DFT results

clean (110) facet of W, bis(ethylcyclopentadienyl)ruthenium adsorbed on a full inhibitor layer of (dimethylamino)trimethylsilane (bound by SiMe3(NMe2) → SiC5H14N* + ½ H2; 2.0 per nm²), less one molecule per cell,, 1.48 nm² periodic slab model by optB88-vdW//r2SCAN+rVV10 (remark: not checked against measurements) → adsorption energy for molecular (undissociated) adsorption, negative if favorable -1.30 eV
amorphous HfO2 with 6.7 OH/nm², (cyclopentadienyl)tris(dimethylamido)hafnium adsorbed on a full inhibitor layer of butanethiol (bound by BuSH + OH* → C4H9S* + H2O; 3.3 per nm²), less one molecule per cell,, 1.19 nm² periodic slab model by rev-vdW-DF2//r2SCAN+rVV10 (remark: not checked against measurements; one patch of a glass that a learned potential made) → adsorption energy for molecular (undissociated) adsorption, negative if favorable -0.75 eV